DFT results

formula & symmetry & theory & remark & result \\
\hline
NiMo$_3$Ta$_2$ & R$\bar{3}$m & r2SCAN meta-GGA & - & density of states within about 0.4 eV of the Fermi energy 1.051 states/eV per atom; Γ-point frequency of the computational cell's topmost phonon branch 348.4 cm⁻¹ \\
Mn$_2$Ge & I4/mmm & HSE06 hybrid DFT & - & density of states within about 0.4 eV of the Fermi energy 0.311 states/eV per atom; DOS spin polarization near E$_F$ -4.91 %; largest local spin magnetic moment μ$_{spin}$ 4.432 μB \\
Ag$_2$CaSe$_4$ & I4$_1$/a & HSE06 hybrid DFT & doubtful: the average over energy may be far from the value at the Fermi level itself, and can even change the other way & density of states within about 0.4 eV of the Fermi energy 0.156 states/eV per atom \\
ordered W$_{0.5}$Mo$_{0.5}$Si$_2$C$_3$ & P3m1 & BLYP & - & density of states within about 0.4 eV of the Fermi energy 0.324 states/eV per atom \\